Simulation summary

[LDA on r2SCAN+rVV10 geometries] 180° domain wall on the (110) plane of Pca2_1 Hf0.5Zr0.5O2, a twin that exchanges a and b, by the operation (b,-a,-c), cations ordered in planes that alternate along c (remark: not checked against measurements; the cell's two walls differ): domain-wall energy = 541 mJ/m², energy barrier for collective wall migration by one step (O remains in its cation tetrahedron) = 74.3 mJ/m²
[HSE06 on r2SCAN+rVV10 geometries] 180° domain wall on the (100) plane of Pca2_1 ZrO2, with the tetragonal pattern reversed and the polar layers in register (remark: not checked against measurements): domain-wall energy = 302.8 mJ/m², energy barrier for collective wall migration by one step (O remains in its cation tetrahedron) = 822.7 mJ/m²
[HSE06 on r2SCAN+rVV10 geometries] 180° domain wall on the (010) plane of Pca2_1 HfO2, with the tetragonal pattern kept and the polar layers in register, at -1% biaxial strain across the polar axis (remark: not checked against measurements): domain-wall energy = 410.3 mJ/m², energy barrier for collective wall migration by one step (O remains in its cation tetrahedron) = 57.3 mJ/m²